Computed values

At the r2SCAN meta-GGA level, an O atom (bonded to 4 In; 3.23 Å from the defect) at an O vacancy (charge +2; the missing O was bonded to 2 In and 1 Zn; nearest metals Zn at 2.3 Å, In at 2.3 Å, In at 2.5 Å, Zn at 3.0 Å and Zn at 3.1 Å) in amorphous In-Zn oxide (In:Zn = 5:1) (remark: not checked against measurements; a learned potential made the glass; without the cell's charged background, about 0.2 eV higher per unit of positive charge; with the core hole its sign may differ) shows an initial-state chemical shift of the O 1s binding energy from its mean in the defect-free film of 0.21 eV and an initial-state contribution to the O 1s binding energy shift, referenced to the same atom with no defect present of 0.33 eV.
At the r2SCAN meta-GGA level, an O atom (bonded to 3 In and 1 Zn; 2.90 Å from the defect) at an O vacancy with one H 4.0 Å away (charge -1; as H on metal; the missing O was bonded to 2 In and 2 Zn; the metals nearest to the vacant site are In at 1.3 Å, In at 1.7 Å, In at 2.8 Å, Zn at 3.8 Å and Ga at 3.8 Å) in amorphous In-Ga-Zn-O (In:Ga:Zn = 3:1:2) (remark: not checked against measurements; a learned potential made the glass; metals trap two of the electrons, and in HSE06 such forms are almost never as stable as charge +1; without the cell's charged background, about 0.2 eV higher per unit of positive charge; with the core hole its sign may differ) shows an initial-state chemical shift of the O 1s binding energy from its mean in the defect-free film of -0.28 eV and an initial-state contribution to the O 1s binding energy shift, referenced to the same atom with no defect present of 0.10 eV.
According to r2SCAN meta-GGA, an O atom (bonded to 3 Ga; 2.86 Å from the defect) at interstitial H (charge -1; as a hydroxyl; nearest metals Ga at 2.5 Å, Ga at 2.6 Å, In at 2.6 Å, Ga at 2.8 Å and In at 2.8 Å) in amorphous In-Ga oxide (In:Ga = 1:2) (remark: not checked against measurements; a learned potential made the glass; metals trap two of the electrons, and in HSE06 such forms are almost never as stable as charge +1; includes a lasting rearrangement of the glass; without the cell's charged background, about 0.2 eV higher per unit of positive charge; with the core hole its sign may differ) has an initial-state chemical shift of the O 1s binding energy from its mean in the defect-free film of 0.08 eV and an initial-state contribution to the O 1s binding energy shift, referenced to the same atom with no defect present of 0.07 eV.
At the r2SCAN meta-GGA level, an O atom (bonded to 4 Zn; 3.59 Å from the defect) at an O vacancy holding one H (charge +1; as H on metal; the missing O was bonded to 1 In and 3 Zn; nearest metals Zn at 2.0 Å, Zn at 2.2 Å, In at 2.6 Å, Zn at 2.7 Å and Zn at 3.2 Å) in a-In-Zn-O (cation ratio In:Zn = 1:5) (remark: not checked against measurements; a learned potential made the glass; without the cell's charged background, about 0.2 eV higher per unit of positive charge; with the core hole its sign may differ) shows an initial-state chemical shift of the O 1s binding energy from its mean in the defect-free film of -0.21 eV and an initial-state contribution to the O 1s binding energy shift, referenced to the same atom with no defect present of -0.07 eV.